Relaxed structures from a DFT study of W on C's site in C (Fd-3m)

They can include metastable forms and reference structures, such as a clean host or a free molecule. Learned potentials proposed many of the starting structures, and made any amorphous part.

A periodic cell (C215W, charge -2), relaxed in HSE06:
216
Lattice="0 0 10.6793 0 -10.6793 0 10.6793 0 0" pbc="T T T"
C 4.188 -6.858 0.261
C 2.042 -4.712 0.261
C 0.44 -10.238 0.443
C 4.007 -10.237 0.442
C 7.575 -10.245 0.444
C 2.23 -8.46 0.448
C 5.828 -8.497 0.445
C 9.341 -8.46 0.443
C 0.44 -6.67 0.448
C 7.568 -6.677 0.442
C 5.79 -4.899 0.448
C 9.342 -4.893 0.442
C 0.403 -3.072 0.445
C 4.001 -3.11 0.448
C 7.569 -3.11 0.443
C 2.223 -1.332 0.442
C 5.79 -1.331 0.443
C 9.335 -1.325 0.444
C 6.697 -9.367 1.329
C 10.213 -9.367 1.338
C 3.115 -9.346 1.334
C 4.948 -7.617 1.306
C 8.455 -7.567 1.334
W 3.115 -5.785 1.334
C 6.676 -5.785 1.334
C 10.234 -5.785 1.334
C 1.283 -3.952 1.306
C 8.455 -4.003 1.334
C 3.115 -2.224 1.334
C 6.697 -2.203 1.338
C 10.213 -2.203 1.329
C 1.333 -0.445 1.334
C 4.897 -0.445 1.334
C 8.455 -0.445 1.334
C 1.283 -7.617 1.361
C 4.948 -3.952 1.361
C 2.223 -10.237 2.226
C 5.79 -10.238 2.224
C 9.335 -10.245 2.224
C 0.403 -8.497 2.223
C 4.001 -8.46 2.219
C 7.569 -8.46 2.224
C 5.79 -6.67 2.219
C 9.342 -6.677 2.226
C 0.44 -4.899 2.219
C 7.568 -4.893 2.226
C 2.23 -3.11 2.219
C 5.828 -3.072 2.223
C 9.341 -3.11 2.224
C 0.44 -1.331 2.224
C 4.007 -1.332 2.226
C 7.575 -1.325 2.224
C 2.042 -6.858 2.407
C 4.188 -4.712 2.407
C 1.326 -9.362 3.123
C 4.895 -9.347 3.113
C 8.452 -9.348 3.116
C 6.677 -7.564 3.113
C 10.217 -7.574 3.123
C 8.455 -5.785 3.116
C 6.692 -3.996 3.123
C 10.232 -4.005 3.113
C 1.336 -2.223 3.113
C 4.904 -2.208 3.123
C 8.457 -2.221 3.116
C 3.115 -0.445 3.116
C 6.679 -0.443 3.116
C 10.231 -0.448 3.116
C 3.088 -7.617 3.166
C 1.283 -5.812 3.166
C 4.948 -5.757 3.166
C 3.143 -3.952 3.166
C 0.441 -10.242 4.008
C 4.006 -10.238 4.009
C 7.564 -10.234 4.005
C 2.226 -8.497 4.046
C 5.783 -8.453 4.002
C 9.337 -8.459 4.008
C 0.403 -6.674 4.046
C 4.001 -6.67 4.009
C 7.569 -6.675 4.009
C 2.23 -4.899 4.009
C 5.828 -4.896 4.046
C 9.341 -4.894 4.009
C 0.447 -3.117 4.002
C 4.004 -3.072 4.046
C 7.572 -3.11 4.008
C 2.225 -1.331 4.009
C 5.79 -1.328 4.008
C 9.346 -1.336 4.005
C 3.111 -9.367 4.916
C 6.674 -9.344 4.893
C 10.232 -9.347 4.896
C 1.326 -7.574 4.911
C 4.895 -7.564 4.896
C 8.452 -7.567 4.897
C 3.115 -5.785 4.895
C 6.697 -5.78 4.916
C 10.213 -5.789 4.916
C 1.336 -4.005 4.896
C 4.904 -3.996 4.911
C 8.457 -4.003 4.897
C 3.12 -2.203 4.916
C 6.677 -2.223 4.896
C 10.236 -2.226 4.893
C 1.333 -0.448 4.897
C 4.897 -0.443 4.897
C 8.455 -0.445 4.894
C 2.225 -10.245 5.794
C 5.786 -10.234 5.783
C 9.344 -10.235 5.784
C 0.441 -8.459 5.791
C 4.006 -8.46 5.787
C 7.564 -8.456 5.783
C 2.223 -6.677 5.786
C 5.79 -6.675 5.787
C 9.335 -6.675 5.794
C 0.44 -4.894 5.787
C 4.007 -4.893 5.786
C 7.575 -4.895 5.794
C 2.225 -3.11 5.787
C 5.79 -3.11 5.791
C 9.346 -3.114 5.783
C 0.444 -1.336 5.783
C 4.005 -1.325 5.794
C 7.566 -1.334 5.784
C 1.333 -9.348 6.676
C 4.897 -9.348 6.671
C 8.455 -9.345 6.673
C 3.115 -7.567 6.673
C 6.679 -7.567 6.671
C 10.231 -7.567 6.676
C 1.333 -5.785 6.673
C 4.897 -5.785 6.673
C 8.455 -5.785 6.673
C 3.115 -4.003 6.673
C 6.679 -4.003 6.676
C 10.231 -4.003 6.671
C 1.333 -2.221 6.671
C 4.897 -2.221 6.676
C 8.455 -2.224 6.673
C 3.115 -0.445 6.673
C 6.676 -0.445 6.673
C 10.234 -0.445 6.673
C 0.444 -10.234 7.564
C 4.005 -10.245 7.553
C 7.566 -10.235 7.562
C 2.225 -8.46 7.56
C 5.79 -8.459 7.556
C 9.346 -8.456 7.564
C 0.44 -6.675 7.56
C 4.007 -6.677 7.561
C 7.575 -6.675 7.553
C 2.223 -4.893 7.561
C 5.79 -4.894 7.56
C 9.335 -4.895 7.553
C 0.441 -3.11 7.556
C 4.006 -3.11 7.56
C 7.564 -3.114 7.564
C 2.225 -1.325 7.553
C 5.786 -1.336 7.564
C 9.344 -1.334 7.562
C 3.12 -9.367 8.431
C 4.904 -7.574 8.436
C 8.457 -7.567 8.45
C 6.697 -5.789 8.431
C 10.213 -5.78 8.431
C 1.326 -3.996 8.436
C 8.452 -4.003 8.45
C 3.111 -2.203 8.431
C 1.333 -0.443 8.45
C 4.897 -0.448 8.45
C 6.678 -9.347 8.451
C 10.236 -9.344 8.454
C 1.336 -7.564 8.451
C 3.115 -5.785 8.452
C 4.895 -4.005 8.451
C 6.674 -2.226 8.454
C 10.232 -2.223 8.451
C 8.455 -0.445 8.452
C 2.225 -10.238 9.338
C 5.79 -10.242 9.339
C 9.346 -10.234 9.342
C 0.447 -8.453 9.345
C 4.004 -8.497 9.301
C 7.572 -8.459 9.339
C 2.23 -6.67 9.338
C 5.828 -6.674 9.301
C 9.341 -6.675 9.338
C 0.403 -4.896 9.301
C 4.001 -4.899 9.338
C 7.569 -4.894 9.338
C 2.226 -3.072 9.301
C 5.783 -3.117 9.345
C 9.337 -3.11 9.339
C 0.441 -1.328 9.339
C 4.006 -1.331 9.338
C 7.564 -1.336 9.342
C 4.904 -9.362 10.224
C 1.336 -9.347 10.234
C 8.457 -9.348 10.231
C 3.143 -7.617 10.181
C 6.692 -7.574 10.224
C 10.232 -7.564 10.234
C 1.283 -5.757 10.181
C 4.948 -5.812 10.181
C 8.455 -5.785 10.231
C 3.088 -3.952 10.181
C 6.677 -4.005 10.234
C 10.217 -3.996 10.224
C 1.326 -2.208 10.224
C 4.895 -2.223 10.234
C 8.452 -2.221 10.231
C 3.115 -0.445 10.231
C 6.679 -0.448 10.231
C 10.231 -0.443 10.231

A periodic cell (C215W, charge -2), relaxed in HSE06:
216
Lattice="0 0 10.6793 0 -10.6793 0 10.6793 0 0" pbc="T T T"
C 7.571 -10.202 0.429
C 2.219 -4.901 0.443
C 5.774 -4.875 0.45
C 0.448 -3.114 0.449
C 4.008 -3.114 0.444
C 7.566 -3.094 0.442
C 2.249 -1.341 0.449
C 5.801 -1.328 0.437
C 0.509 -10.236 0.478
C 4.034 -10.242 0.451
C 2.297 -8.466 0.481
C 5.778 -8.442 0.452
C 4.012 -6.666 0.45
C 0.406 -6.636 0.481
C 7.519 -6.638 0.471
C 9.326 -4.866 0.458
C 9.362 -1.336 0.466
C 9.204 -8.369 0.567
C 6.666 -9.336 1.344
C 10.226 -9.311 1.345
C 1.326 -7.571 1.331
C 4.894 -7.556 1.345
C 3.11 -5.785 1.335
C 6.651 -5.76 1.349
C 1.333 -4.006 1.337
C 4.89 -3.996 1.337
C 8.448 -3.985 1.343
C 3.124 -2.229 1.336
C 6.681 -2.212 1.331
C 4.913 -0.445 1.335
C 8.461 -0.426 1.325
C 3.157 -9.343 1.366
C 8.377 -7.518 1.428
C 10.222 -5.748 1.371
C 10.235 -2.233 1.354
C 1.373 -0.441 1.367
C 2.252 -10.235 2.244
C 5.788 -10.229 2.226
C 9.347 -10.222 2.222
C 4.02 -8.453 2.241
C 0.44 -8.446 2.232
C 2.217 -6.676 2.222
C 5.773 -6.663 2.236
C 0.437 -4.881 2.241
C 3.999 -4.891 2.226
C 7.556 -4.879 2.233
C 2.228 -3.118 2.223
C 5.785 -3.106 2.222
C 9.346 -3.113 2.238
C 0.457 -1.336 2.233
C 4.015 -1.336 2.222
C 7.569 -1.321 2.218
C 7.526 -8.437 2.265
C 9.321 -6.646 2.263
C 1.339 -9.342 3.117
C 4.902 -9.342 3.117
C 8.447 -9.336 3.12
C 3.111 -7.563 3.116
C 6.652 -7.557 3.137
C 10.227 -7.554 3.126
C 1.329 -5.784 3.119
C 4.885 -5.779 3.119
C 8.445 -5.766 3.136
C 3.112 -4.006 3.115
C 6.67 -3.995 3.116
C 10.232 -4.005 3.126
C 1.34 -2.232 3.115
C 4.898 -2.223 3.112
C 8.455 -2.218 3.111
C 3.131 -0.448 3.117
C 6.678 -0.44 3.109
C 10.237 -0.441 3.111
C 0.448 -10.235 4
C 4.017 -10.237 3.995
C 7.561 -10.232 3.999
C 2.225 -8.455 4.004
C 5.774 -8.45 4.004
C 9.34 -8.45 4.009
C 0.44 -6.673 4.013
C 3.998 -6.672 4.004
C 7.555 -6.665 4.015
C 2.222 -4.898 4.006
C 5.78 -4.889 4.006
C 9.339 -4.892 4.016
C 0.446 -3.127 4
C 4.005 -3.116 4.002
C 7.563 -3.11 4.002
C 2.234 -1.342 3.996
C 5.787 -1.334 3.998
C 9.345 -1.336 3.996
C 3.133 -9.349 4.873
C 6.658 -9.341 4.876
C 10.232 -9.345 4.892
C 1.329 -7.567 4.899
C 4.895 -7.563 4.885
C 8.445 -7.562 4.897
C 3.109 -5.786 4.895
C 6.669 -5.779 4.898
C 10.228 -5.788 4.905
C 1.333 -4.016 4.897
C 4.892 -4.004 4.894
C 8.452 -4.007 4.891
C 3.117 -2.231 4.891
C 6.674 -2.223 4.887
C 10.238 -2.246 4.871
C 1.346 -0.456 4.874
C 4.894 -0.447 4.883
C 8.452 -0.444 4.884
C 2.255 -10.239 5.748
C 0.447 -1.37 5.739
C 5.778 -10.239 5.763
C 9.338 -10.235 5.768
C 0.441 -8.464 5.789
C 4.025 -8.455 5.761
C 7.532 -8.456 5.756
C 2.226 -6.683 5.785
C 5.776 -6.669 5.78
C 9.341 -6.68 5.797
C 0.443 -4.908 5.795
C 4 -4.896 5.783
C 7.561 -4.891 5.784
C 2.226 -3.126 5.781
C 5.784 -3.114 5.78
C 9.343 -3.131 5.768
C 4.01 -1.342 5.776
C 7.563 -1.338 5.771
C 1.376 -9.361 6.625
C 8.398 -9.332 6.639
C 3.155 -7.573 6.639
C 8.46 -2.247 6.643
C 10.259 -0.485 6.602
C 6.654 -0.446 6.648
C 4.906 -9.348 6.658
C 6.658 -7.555 6.665
C 10.209 -7.598 6.706
C 1.328 -5.807 6.69
C 4.892 -5.779 6.671
C 8.444 -5.78 6.679
C 3.111 -4.013 6.673
C 6.672 -4.001 6.672
C 10.232 -4.014 6.676
C 1.337 -2.239 6.663
C 4.895 -2.23 6.669
C 3.128 -0.453 6.662
C 0.541 -10.314 7.397
C 7.532 -10.251 7.527
C 4.033 -10.247 7.549
C 2.306 -8.465 7.503
C 9.193 -8.421 7.528
C 9.333 -1.363 7.518
C 5.784 -8.452 7.558
C 0.446 -6.726 7.597
C 4.014 -6.672 7.556
C 7.522 -6.641 7.566
C 2.222 -4.904 7.569
C 5.772 -4.88 7.561
C 9.342 -4.901 7.571
C 0.445 -3.121 7.563
C 4.005 -3.122 7.56
C 7.566 -3.115 7.555
C 2.242 -1.358 7.555
C 5.788 -1.342 7.553
C 3.17 -9.365 8.436
C 6.67 -9.338 8.45
C 1.485 -7.592 8.403
C 8.375 -7.516 8.448
C 3.128 -2.24 8.449
C 10.233 -2.225 8.448
C 1.378 -0.459 8.437
C 4.914 -0.455 8.446
C 8.402 -0.502 8.356
C 4.899 -7.557 8.45
C 3.131 -5.776 8.457
C 6.645 -5.754 8.453
C 10.221 -5.797 8.482
C 1.333 -4.012 8.456
C 4.891 -3.998 8.452
C 8.449 -3.996 8.456
C 6.674 -2.229 8.451
W 9.95 -9.867 8.87
C 0.934 -8.639 9.232
C 5.796 -10.232 9.338
C 4.028 -8.457 9.341
C 2.265 -6.673 9.337
C 5.763 -6.647 9.348
C 0.439 -4.899 9.349
C 4.007 -4.884 9.343
C 7.528 -4.854 9.35
C 2.232 -3.124 9.345
C 5.783 -3.11 9.34
C 9.345 -3.106 9.343
C 4.038 -1.359 9.341
C 7.577 -1.326 9.317
C 2.337 -10.299 9.351
C 7.514 -8.403 9.363
C 9.235 -6.586 9.379
C 0.46 -1.347 9.362
C 10.417 -8.363 9.654
C 4.909 -9.344 10.236
C 3.146 -7.562 10.244
C 6.634 -7.527 10.24
C 1.322 -5.797 10.23
C 4.887 -5.766 10.237
C 8.386 -5.717 10.248
C 3.115 -4.008 10.233
C 6.66 -3.978 10.235
C 10.231 -3.998 10.238
C 1.356 -2.235 10.235
C 4.911 -2.231 10.229
C 8.465 -2.205 10.228
C 3.178 -0.488 10.233
C 6.694 -0.432 10.221
C 1.554 -9.417 10.275
C 8.386 -9.22 10.276
C 9.985 -7.367 10.431
C 10.309 -0.507 10.355
